DFT results

At the r²SCAN level, As2 S1 Y3 [Immm] shows a resistivity at 300 K of a square wire 8 nm wide in r2SCAN, with any correction for spin-orbit coupling of 32.3 μΩ cm, a Drude lifetime of the electrons at 300 K in r2SCAN, with any correction for spin-orbit coupling of 15.6 fs, a phonon-limited resistivity at 77 K by Ziman's formula of 2.20 μΩ cm, a plasma energy in r2SCAN, with any correction for spin-orbit coupling of 4.32 eV, a rise of the phonon-limited resistivity with temperature at 300 K in r2SCAN, with any correction for spin-orbit coupling of 0.371 % per K and a ratio of the highest to the lowest resistivity by direction in r2SCAN, with any correction for spin-orbit coupling of 1.06. At the r²SCAN level, Co1 Nb4 Si1 [P4/mcc] shows a resistivity at 300 K of a square wire 8 nm wide in r2SCAN, with any correction for spin-orbit coupling of 91.5 μΩ cm, a Drude lifetime of the electrons at 300 K of 6.29 fs, a phonon-limited resistivity at 77 K by Ziman's formula in r2SCAN, with any correction for spin-orbit coupling of 14.37 μΩ cm, a plasma energy in r2SCAN of 2.74 eV, a rise of the phonon-limited resistivity with temperature at 300 K in r2SCAN, with any correction for spin-orbit coupling of 0.370 % per K and a ratio of the highest to the lowest resistivity by direction in r2SCAN, with any correction for spin-orbit coupling of 1.51. According to r²SCAN, B4 Nb1 Ti1 [Immm] (spin-orbit: if heavy) has a resistivity at 300 K of a square wire 8 nm wide in r2SCAN, with any correction for spin-orbit coupling of 16.6 μΩ cm. At the r²SCAN level, C2 Ga1 Nb3 [P6<sub>3</sub>/mmc] shows a resistivity at 300 K of a square wire 8 nm wide in r2SCAN, with any correction for spin-orbit coupling of 82.6 μΩ cm, a Drude lifetime of the electrons at 300 K in r2SCAN, with any correction for spin-orbit coupling of 11.7 fs, a phonon-limited resistivity at 77 K by Ziman's formula in r2SCAN, with any correction for spin-orbit coupling of 6.23 μΩ cm, a plasma energy in r2SCAN, with any correction for spin-orbit coupling of 2.55 eV, a rise of the phonon-limited resistivity with temperature at 300 K in r2SCAN, with any correction for spin-orbit coupling of 0.450 % per K and a ratio of the highest to the lowest resistivity by direction in r2SCAN, with any correction for spin-orbit coupling of 1.73. At the r²SCAN level, Mg2ZrCu [I4/mmm] shows a resistivity at 300 K of a square wire 8 nm wide in r2SCAN, with any correction for spin-orbit coupling of 64.4 μΩ cm, a Drude lifetime of the electrons at 300 K in r2SCAN, with any correction for spin-orbit coupling of 12.4 fs, a phonon-limited resistivity at 77 K by Ziman's formula in r2SCAN, with any correction for spin-orbit coupling of 6.49 μΩ cm, a plasma energy in r2SCAN, with any correction for spin-orbit coupling of 3.30 eV, a rise of the phonon-limited resistivity with temperature at 300 K of 0.356 % per K and a ratio of the highest to the lowest resistivity by direction in r2SCAN, with any correction for spin-orbit coupling of 1.20. According to r²SCAN, Ag1 Ba2 Rh1 [P6<sub>3</sub>/mmc] has a resistivity at 300 K of a square wire 8 nm wide in r2SCAN, with any correction for spin-orbit coupling of 66.2 μΩ cm, a Drude lifetime of the electrons at 300 K in r2SCAN, with any correction for spin-orbit coupling of 49.4 fs, a phonon-limited resistivity at 77 K by Ziman's formula in r2SCAN, with any correction for spin-orbit coupling of 6.85 μΩ cm, a plasma energy in r2SCAN of 1.82 eV, a rise of the phonon-limited resistivity with temperature at 300 K in r2SCAN, with any correction for spin-orbit coupling of 0.340 % per K and a ratio of the highest to the lowest resistivity by direction in r2SCAN, with any correction for spin-orbit coupling of 1.62. According to r²SCAN, Ga1 Sr2 [Pnma] (spin-orbit: if heavy) has a resistivity at 300 K of a square wire 8 nm wide in r2SCAN, with any correction for spin-orbit coupling of 145.4 μΩ cm. According to r²SCAN, C5 Ti6 [C2/m] has a resistivity at 300 K of a square wire 8 nm wide in r2SCAN, with any correction for spin-orbit coupling of 28.6 μΩ cm, a Drude lifetime of the electrons at 300 K in r2SCAN, with any correction for spin-orbit coupling of 25.2 fs, a phonon-limited resistivity at 77 K by Ziman's formula in r2SCAN, with any correction for spin-orbit coupling of 0.55 μΩ cm, a plasma energy in r2SCAN, with any correction for spin-orbit coupling of 3.46 eV, a rise of the phonon-limited resistivity with temperature at 300 K in r2SCAN, with any correction for spin-orbit coupling of 0.543 % per K and a ratio of the highest to the lowest resistivity by direction of 1.35. According to r²SCAN, Nb1 P1 V1 [Pnma] has a resistivity at 300 K of a square wire 8 nm wide in r2SCAN, with any correction for spin-orbit coupling of 39.5 μΩ cm, a Drude lifetime of the electrons at 300 K in r2SCAN, with any correction for spin-orbit coupling of 7.4 fs, a phonon-limited resistivity at 77 K by Ziman's formula in r2SCAN, with any correction for spin-orbit coupling of 4.35 μΩ cm, a plasma energy in r2SCAN, with any correction for spin-orbit coupling of 4.19 eV, a rise of the phonon-limited resistivity with temperature at 300 K in r2SCAN, with any correction for spin-orbit coupling of 0.387 % per K and a ratio of the highest to the lowest resistivity by direction in r2SCAN, with any correction for spin-orbit coupling of 1.48. At the r²SCAN level, cubic vanadium carbide shows a resistivity at 300 K of a square wire 8 nm wide in r2SCAN, with any correction for spin-orbit coupling of 39.7 μΩ cm, a Drude lifetime of the electrons at 300 K in r2SCAN, with any correction for spin-orbit coupling of 3.6 fs, a phonon-limited resistivity at 77 K by Ziman's formula in r2SCAN, with any correction for spin-orbit coupling of 3.63 μΩ cm, a plasma energy in r2SCAN, with any correction for spin-orbit coupling of 6.29 eV, a rise of the phonon-limited resistivity with temperature at 300 K of 0.406 % per K and a ratio of the highest to the lowest resistivity by direction in r2SCAN, with any correction for spin-orbit coupling of 1.00. According to r²SCAN, Nb3GeC [Cmcm] has a resistivity at 300 K of a square wire 8 nm wide in r2SCAN, with any correction for spin-orbit coupling of 36.9 μΩ cm, a Drude lifetime of the electrons at 300 K in r2SCAN, with any correction for spin-orbit coupling of 8.4 fs, a phonon-limited resistivity at 77 K by Ziman's formula in r2SCAN, with any correction for spin-orbit coupling of 5.46 μΩ cm, a plasma energy in r2SCAN, with any correction for spin-orbit coupling of 3.52 eV, a rise of the phonon-limited resistivity with temperature at 300 K in r2SCAN, with any correction for spin-orbit coupling of 0.398 % per K and a ratio of the highest to the lowest resistivity by direction of 2.58. According to r²SCAN, Ni3InN [Pm-3m] has a resistivity at 300 K of a square wire 8 nm wide in r2SCAN, with any correction for spin-orbit coupling of 45.4 μΩ cm, a Drude lifetime of the electrons at 300 K in r2SCAN, with any correction for spin-orbit coupling of 20.8 fs, a phonon-limited resistivity at 77 K by Ziman's formula in r2SCAN, with any correction for spin-orbit coupling of 3.88 μΩ cm, a plasma energy in r2SCAN, with any correction for spin-orbit coupling of 3.03 eV, a rise of the phonon-limited resistivity with temperature at 300 K in r2SCAN, with any correction for spin-orbit coupling of 0.372 % per K and a ratio of the highest to the lowest resistivity by direction in r2SCAN, with any correction for spin-orbit coupling of 1.00. According to r²SCAN, C4 N1 Zr8 [R-3m] (spin-orbit: if heavy) has a resistivity at 300 K of a square wire 8 nm wide in r2SCAN, with any correction for spin-orbit coupling of 61.2 μΩ cm. According to r²SCAN, P2 Se1 Y3 [C2/m] (spin-orbit: if heavy) has a resistivity at 300 K of a square wire 8 nm wide in r2SCAN, with any correction for spin-orbit coupling of 42.5 μΩ cm. According to r²SCAN, Pd4As3Se5 [R3] has a resistivity at 300 K of a square wire 8 nm wide in r2SCAN, with any correction for spin-orbit coupling of 58.1 μΩ cm, a Drude lifetime of the electrons at 300 K of 12.37 fs, a phonon-limited resistivity at 77 K by Ziman's formula in r2SCAN, with any correction for spin-orbit coupling of 8.50 μΩ cm, a plasma energy in r2SCAN of 2.80 eV, a rise of the phonon-limited resistivity with temperature at 300 K in r2SCAN, with any correction for spin-orbit coupling of 0.357 % per K and a ratio of the highest to the lowest resistivity by direction in r2SCAN, with any correction for spin-orbit coupling of 1.61. At the r²SCAN level, CsCl-type ruthenium aluminide shows a resistivity at 300 K of a square wire 8 nm wide in r2SCAN, with any correction for spin-orbit coupling of 11.6 μΩ cm, a Drude lifetime of the electrons at 300 K of 11.2 fs, a phonon-limited resistivity at 77 K by Ziman's formula in r2SCAN, with any correction for spin-orbit coupling of 0.91 μΩ cm, a plasma energy in r2SCAN of 8.02 eV, a rise of the phonon-limited resistivity with temperature at 300 K in r2SCAN, with any correction for spin-orbit coupling of 0.373 % per K and a ratio of the highest to the lowest resistivity by direction in r2SCAN, with any correction for spin-orbit coupling of 1.00. According to r²SCAN, Ba5 O4 [I4/m] has a resistivity at 300 K of a square wire 8 nm wide in r2SCAN, with any correction for spin-orbit coupling of 32.6 μΩ cm, a Drude lifetime of the electrons at 300 K in r2SCAN, with any correction for spin-orbit coupling of 10.8 fs, a phonon-limited resistivity at 77 K by Ziman's formula in r2SCAN, with any correction for spin-orbit coupling of 9.68 μΩ cm, a plasma energy in r2SCAN, with any correction for spin-orbit coupling of 2.83 eV, a rise of the phonon-limited resistivity with temperature at 300 K in r2SCAN, with any correction for spin-orbit coupling of 0.360 % per K and a ratio of the highest to the lowest resistivity by direction of 4.59. At the r²SCAN level, Cu1 Pd1 Sr1 [Pnma] (spin-orbit: if heavy) shows a resistivity at 300 K of a square wire 8 nm wide in r2SCAN, with any correction for spin-orbit coupling of 26.8 μΩ cm. At the r²SCAN level, O1 Sc3 Zr1 [R3m] (spin-orbit: if heavy) shows a resistivity at 300 K of a square wire 8 nm wide in r2SCAN, with any correction for spin-orbit coupling of 118.5 μΩ cm. According to r²SCAN, Ag8Al [I4/mmm] has a resistivity at 300 K of a square wire 8 nm wide in r2SCAN, with any correction for spin-orbit coupling of 13.0 μΩ cm, a Drude lifetime of the electrons at 300 K in r2SCAN, with any correction for spin-orbit coupling of 17.6 fs, a phonon-limited resistivity at 77 K by Ziman's formula in r2SCAN, with any correction for spin-orbit coupling of 0.83 μΩ cm, a plasma energy in r2SCAN, with any correction for spin-orbit coupling of 7.85 eV, a rise of the phonon-limited resistivity with temperature at 300 K in r2SCAN, with any correction for spin-orbit coupling of 0.352 % per K and a ratio of the highest to the lowest resistivity by direction in r2SCAN, with any correction for spin-orbit coupling of 1.17. According to r²SCAN, Sc4ZrN4 [I4/m] has a resistivity at 300 K of a square wire 8 nm wide in r2SCAN, with any correction for spin-orbit coupling of 47.7 μΩ cm, a Drude lifetime of the electrons at 300 K in r2SCAN, with any correction for spin-orbit coupling of 16.3 fs, a phonon-limited resistivity at 77 K by Ziman's formula of 1.32 μΩ cm, a plasma energy in r2SCAN, with any correction for spin-orbit coupling of 3.33 eV, a rise of the phonon-limited resistivity with temperature at 300 K in r2SCAN, with any correction for spin-orbit coupling of 0.485 % per K and a ratio of the highest to the lowest resistivity by direction in r2SCAN, with any correction for spin-orbit coupling of 1.65. At the r²SCAN level, Nb3 Zr1 [Immm] shows a resistivity at 300 K of a square wire 8 nm wide in r2SCAN, with any correction for spin-orbit coupling of 43.2 μΩ cm, a Drude lifetime of the electrons at 300 K in r2SCAN, with any correction for spin-orbit coupling of 2.5 fs, a phonon-limited resistivity at 77 K by Ziman's formula in r2SCAN, with any correction for spin-orbit coupling of 8.51 μΩ cm, a plasma energy in r2SCAN, with any correction for spin-orbit coupling of 6.65 eV, a rise of the phonon-limited resistivity with temperature at 300 K in r2SCAN, with any correction for spin-orbit coupling of 0.350 % per K and a ratio of the highest to the lowest resistivity by direction in r2SCAN, with any correction for spin-orbit coupling of 1.33. According to r²SCAN, Ge4 Rh6 Sc1 [P-6m2] has a resistivity at 300 K of a square wire 8 nm wide in r2SCAN, with any correction for spin-orbit coupling of 48.5 μΩ cm, a Drude lifetime of the electrons at 300 K in r2SCAN, with any correction for spin-orbit coupling of 13.8 fs, a phonon-limited resistivity at 77 K by Ziman's formula in r2SCAN, with any correction for spin-orbit coupling of 6.85 μΩ cm, a plasma energy in r2SCAN, with any correction for spin-orbit coupling of 2.98 eV, a rise of the phonon-limited resistivity with temperature at 300 K in r2SCAN, with any correction for spin-orbit coupling of 0.357 % per K and a ratio of the highest to the lowest resistivity by direction of 1.76. At the r²SCAN level, Ni2 Sc3 Zn3 [P-62m] shows a resistivity at 300 K of a square wire 8 nm wide in r2SCAN, with any correction for spin-orbit coupling of 36.5 μΩ cm, a Drude lifetime of the electrons at 300 K in r2SCAN, with any correction for spin-orbit coupling of 7.2 fs, a phonon-limited resistivity at 77 K by Ziman's formula in r2SCAN, with any correction for spin-orbit coupling of 8.03 μΩ cm, a plasma energy in r2SCAN, with any correction for spin-orbit coupling of 3.76 eV, a rise of the phonon-limited resistivity with temperature at 300 K in r2SCAN, with any correction for spin-orbit coupling of 0.359 % per K and a ratio of the highest to the lowest resistivity by direction in r2SCAN, with any correction for spin-orbit coupling of 2.09. According to r²SCAN, DyAlGe [Cmcm] has a resistivity at 300 K of a square wire 8 nm wide in r2SCAN, with any correction for spin-orbit coupling of 30.9 μΩ cm, a Drude lifetime of the electrons at 300 K of 14.7 fs, a phonon-limited resistivity at 77 K by Ziman's formula in r2SCAN, with any correction for spin-orbit coupling of 2.82 μΩ cm, a plasma energy in r2SCAN of 4.21 eV, a rise of the phonon-limited resistivity with temperature at 300 K in r2SCAN, with any correction for spin-orbit coupling of 0.366 % per K and a ratio of the highest to the lowest resistivity by direction in r2SCAN, with any correction for spin-orbit coupling of 1.95. At the r²SCAN level, Cd1 In5 O8 [F-43m] shows a resistivity at 300 K of a square wire 8 nm wide in r2SCAN, with any correction for spin-orbit coupling of 86.0 μΩ cm, a Drude lifetime of the electrons at 300 K in r2SCAN, with any correction for spin-orbit coupling of 12.2 fs, a phonon-limited resistivity at 77 K by Ziman's formula in r2SCAN, with any correction for spin-orbit coupling of 3.02 μΩ cm, a plasma energy in r2SCAN, with any correction for spin-orbit coupling of 2.91 eV, a rise of the phonon-limited resistivity with temperature at 300 K of 0.439 % per K and a ratio of the highest to the lowest resistivity by direction in r2SCAN, with any correction for spin-orbit coupling of 1.00. At the r²SCAN level, Al1 Ca2 Pd2 [C2/c] shows a resistivity at 300 K of a square wire 8 nm wide in r2SCAN, with any correction for spin-orbit coupling of 34.9 μΩ cm, a Drude lifetime of the electrons at 300 K in r2SCAN, with any correction for spin-orbit coupling of 28.2 fs, a phonon-limited resistivity at 77 K by Ziman's formula in r2SCAN, with any correction for spin-orbit coupling of 3.15 μΩ cm, a plasma energy in r2SCAN, with any correction for spin-orbit coupling of 2.96 eV, a rise of the phonon-limited resistivity with temperature at 300 K in r2SCAN, with any correction for spin-orbit coupling of 0.364 % per K and a ratio of the highest to the lowest resistivity by direction in r2SCAN, with any correction for spin-orbit coupling of 3.29. At the r²SCAN level, barium monosilicide (BaSi) [Cmcm] (spin-orbit: if heavy) shows a resistivity at 300 K of a square wire 8 nm wide in r2SCAN, with any correction for spin-orbit coupling of 59.0 μΩ cm. According to r²SCAN, Al3 Cu1 Ge2 Sc3 [P-62m] has a resistivity at 300 K of a square wire 8 nm wide in r2SCAN, with any correction for spin-orbit coupling of 43.5 μΩ cm, a Drude lifetime of the electrons at 300 K in r2SCAN, with any correction for spin-orbit coupling of 12.3 fs, a phonon-limited resistivity at 77 K by Ziman's formula of 3.66 μΩ cm, a plasma energy in r2SCAN, with any correction for spin-orbit coupling of 3.54 eV, a rise of the phonon-limited resistivity with temperature at 300 K in r2SCAN, with any correction for spin-orbit coupling of 0.383 % per K and a ratio of the highest to the lowest resistivity by direction in r2SCAN, with any correction for spin-orbit coupling of 1.58. According to r²SCAN, Y2RhAg [P4/mmm] has a resistivity at 300 K of a square wire 8 nm wide in r2SCAN, with any correction for spin-orbit coupling of 17.6 μΩ cm, a Drude lifetime of the electrons at 300 K in r2SCAN, with any correction for spin-orbit coupling of 11.5 fs, a phonon-limited resistivity at 77 K by Ziman's formula in r2SCAN, with any correction for spin-orbit coupling of 2.66 μΩ cm, a plasma energy in r2SCAN, with any correction for spin-orbit coupling of 5.77 eV, a rise of the phonon-limited resistivity with temperature at 300 K in r2SCAN, with any correction for spin-orbit coupling of 0.345 % per K and a ratio of the highest to the lowest resistivity by direction of 1.14. According to r²SCAN, La2Pd4GaGe3 [P4mm] (spin-orbit: if heavy) has a resistivity at 300 K of a square wire 8 nm wide in r2SCAN, with any correction for spin-orbit coupling of 61.7 μΩ cm. According to r²SCAN, Cu2 Zn1 [P-3m1] has a resistivity at 300 K of a square wire 8 nm wide in r2SCAN, with any correction for spin-orbit coupling of 10.2 μΩ cm, a Drude lifetime of the electrons at 300 K in r2SCAN, with any correction for spin-orbit coupling of 19.4 fs, a phonon-limited resistivity at 77 K by Ziman's formula in r2SCAN, with any correction for spin-orbit coupling of 0.54 μΩ cm, a plasma energy in r2SCAN, with any correction for spin-orbit coupling of 8.76 eV, a rise of the phonon-limited resistivity with temperature at 300 K in r2SCAN, with any correction for spin-orbit coupling of 0.357 % per K and a ratio of the highest to the lowest resistivity by direction in r2SCAN, with any correction for spin-orbit coupling of 1.13.